r²SCAN predicts that As substituting for Si at the Σ19 (331)[1-10] symmetric tilt grain boundary in diamond-cubic Si (charge 0, one solute atom per 0.97 nm²) (remark: not checked against measurements; a carrier is delocalized, so it depends on the cell's size) has a segregation energy from a substitutional site in bulk Si (negative if bound) (most stable site) of -0.22 eV.